Calculated properties

Compound  Symmetry  Case  Functional  Remark  Result
hexagonal LaAg3Al2  P6/mmm  Pb_Al, 1 out of 12  GGA-PBEsol  -  D(E) averaged from about 0.4 eV below to about 0.4 eV above EF 0.582 states/eV per atom
triclinic Mo3VS3Te5  P1  v_Te^0 (site 4 of 5), 24-atom supercell  rMS-RPBEl  doubtful: the average over energy may be far from the value at the Fermi level itself, and can even change the other way  D(E) averaged from about 0.4 eV below to about 0.4 eV above EF 0.253 states/eV per atom
tetragonal Fe3Al5  P4/mmm  V_Al^0 (site 3 of 3), 32-atom supercell  r²SCAN  doubtful  D(E) averaged from about 0.4 eV below to about 0.4 eV above EF 0.434 states/eV per atom; spin polarization near the Fermi level -28.41 %; total spin magnetic moment of the cell 9.915 μ_B; maximum local spin moment 1.962 μ_B
hexagonal Rh6In3B2Sn2  P-62m  In_Sn^0, 26-atom supercell  GGA-PBEsol  -  D(E) averaged from about 0.4 eV below to about 0.4 eV above EF 0.388 states/eV per atom
orthorhombic RuPt4NiGe4  Amm2  V_Ge^0 (next to 2 Ni, 4 Pt and 2 Ru), 30-atom supercell  optB88-vdW  -  D(E) averaged from about 0.4 eV below to about 0.4 eV above EF 0.479 states/eV per atom
hexagonal TaCrGaC  P-6m2  Ga_Cr^0, 32-atom supercell  GGA-PBEsol  -  D(E) averaged from about 0.4 eV below to about 0.4 eV above EF 0.567 states/eV per atom; spin polarization near the Fermi level 3.42 %; maximum local spin moment 0.248 μ_B
hexagonal YV6Sn6  P6/mmm  Bi_Sn (6-fold site), 1 out of 18  GGA-PBEsol  -  D(E) averaged from about 0.4 eV below to about 0.4 eV above EF 0.648 states/eV per atom
orthorhombic ordered WGe0.75Si1.25  Amm2  Bi_Si (next to 3 Ge, 2 Si and 5 W), 1 out of 15  rev-vdW-DF2  -  D(E) averaged from about 0.4 eV below to about 0.4 eV above EF 0.203 states/eV per atom
trigonal La2RhPtP2  P3m1  V_La^0, 54-atom supercell  r2SCAN+SOC  -  D(E) averaged from about 0.4 eV below to about 0.4 eV above EF 0.484 states/eV per atom
trigonal Ti5NbAl2C4  P3m1  Al_Ti^0 (site 3 of 5), 48-atom supercell  HISS  -  D(E) averaged from about 0.4 eV below to about 0.4 eV above EF 0.222 states/eV per atom
tetragonal Ag4Cu  I4/mmm  Cu_Ag^0 (next to 8 Ag and 4 Cu), 25-atom supercell  HSE  -  D(E) averaged from about 0.4 eV below to about 0.4 eV above EF 0.224 states/eV per atom
Mg3Pt3Al2  P63/mcm  Sn substituting for Al, 1 in 8  SCAN  -  D(E) averaged from about 0.4 eV below to about 0.4 eV above EF 0.322 states/eV per atom
tetragonal VCo2Pt  P4/mmm  v_V^0, 32-atom supercell  r²SCAN  doubtful  D(E) averaged from about 0.4 eV below to about 0.4 eV above EF 0.690 states/eV per atom; spin polarization near the Fermi level -78.14 %; total spin magnetic moment of the cell 12.01 μ_B; maximum local spin moment 1.680 μ_B
trigonal Ba2Zn6In  P-3m1  -  r²SCAN  -  D(E) averaged from about 0.4 eV below to about 0.4 eV above EF 0.490 states/eV per atom
orthorhombic Ni5AlSeS  Cmcm  -  HSE  -  D(E) averaged from about 0.4 eV below to about 0.4 eV above EF 0.299 states/eV per atom
HfZrCN  P4mm  Nb substituting for Zr (next to 2 C and 4 N), 1 in 12  r²SCAN  -  D(E) averaged from about 0.4 eV below to about 0.4 eV above EF 0.227 states/eV per atom